Simulation summary

## Zr$_{2}$BAs in Cmcm, #63
HSE06 results
bulk modulus: 133 GPa

## MgY$_{2}$Ag in I$\bar{4}$m2, #119
PET-OMAD-S (machine-learned potential) results
bulk modulus: 49 GPa

## NbTa$_{4}$Mo in C2/m, #12
MACE-MPA-0 (machine-learned potential) results
bulk modulus: 214 GPa

## YCuAlGa in Cmc2$_{1}$, #36
PET-OMat-S (machine-learned potential) results
bulk modulus: 83 GPa

## Sr$_{2}$AgAl in P2$_{1}$/m, #11
r²SCAN results
bulk modulus: 29 GPa

## Al$_{2}$STe$_{2}$ in Imm2, #44
PET-MAD-S 1.6+D3(BJ) (machine-learned potential) results
bulk modulus: 28 GPa

## CrFe$_{3}$S$_{6}$ in R$\bar{3}$, #148
MACE-MPA-0 (machine-learned potential) results
bulk modulus: 44 GPa

## Zr$_{2}$Te in P6$_{3}$/mmc, #194, in the unit cell of Ti$_{2}$Te
r²SCAN results
bulk modulus: 190 GPa

## WPtNi$_{6}$ in P4/mmm, #123
EAM (force field) results
bulk modulus: 213 GPa

## PbSi$_{7}$C$_{2}$ in Imm2, #44
PET-OMat-S (machine-learned potential) results
bulk modulus: 93 GPa

## Sr2ZrNbO6 in C2/m
r²SCAN results
bulk modulus: 169 GPa

## MgCdHg$_{4}$S$_{2}$Se$_{4}$ in P1, #1
MACE-MPA-0 (machine-learned potential) results
bulk modulus: 42 GPa

## ordered YAl$_{0.25}$In$_{0.75}$O$_{3}$ in P$\bar{1}$, #2
MACE-MPA-0 (machine-learned potential) results
bulk modulus: 158 GPa

## Ba$_{2}$SrCl$_{6}$ in P$\bar{6}$2m, #189
PBEsol results
bulk modulus: 40 GPa

## NbNiMo$_{4}$ in Cmmm, #65, in the unit cell of NbWMo$_{4}$
r²SCAN results
bulk modulus: 187 GPa

## ordered In$_{4}$PbAs$_{0.5}$P$_{1.5}$ in Pm, #6
PBEsol results
bulk modulus: 53 GPa

## Ta$_{4}$Nb$_{2}$C$_{3}$ in P3m1, #156
PBEsol results
bulk modulus: 260 GPa

## Nb$_{4}$Ru$_{2}$CoCu in Amm2, #38
PET-OMat-S (machine-learned potential) results
bulk modulus: 196 GPa

## BaTa$_{2}$As$_{2}$O$_{11}$ in R$\bar{3}$m, #166
SevenNet-l3i5 (machine-learned potential) results
bulk modulus: 73 GPa

## BaYMn$_{4}$P$_{4}$ in P4/mmm, #123, pressure: 3 GPa
r²SCAN results
bulk modulus: 118 GPa

## PtPdTe3Se in P3m1
r²SCAN results
bulk modulus: 49 GPa

## ScRhPb in Pnma
MACE-MPA-0 (machine-learned potential) results
bulk modulus: 78 GPa

## Mg$_{3}$LuSc$_{2}$N$_{3}$O$_{3}$ in C2/m, #12
SevenNet-0 (machine-learned potential) results
bulk modulus: 164 GPa

## Ag4CoAl5 in P4/mmm
MACE-MPA-0 (machine-learned potential) results
bulk modulus: 93 GPa

## HgMnSSe in Cm, #8
SevenNet-l3i5 (machine-learned potential) results
bulk modulus: 48 GPa

## ZrInAl$_{2}$ in P4/mmm, #123
HSEsol+SOC results
bulk modulus: 105 GPa

## ZrNb in Pmm2, #25, in the unit cell of TaNb
PBEsol results
bulk modulus: 177 GPa

## SrBa2YTe4 in P2/m, on the lattice of SrCa2YTe4
r²SCAN results
bulk modulus: 71 GPa

## LiSc$_{2}$NbO$_{6}$ in P2$_{1}$/c, #14
PBEsol results
bulk modulus: 111 GPa

## TaRh3 in P63/mmc
PBEsol results
bulk modulus: 293 GPa

## Be$_{2}$HgSSe$_{2}$ in Cmc2$_{1}$, #36
r²SCAN results
bulk modulus: 73 GPa

## Os$_{2}$Rh$_{5}$Cu in I4/mmm, #139
PET-OMat-S (machine-learned potential) results
bulk modulus: 253 GPa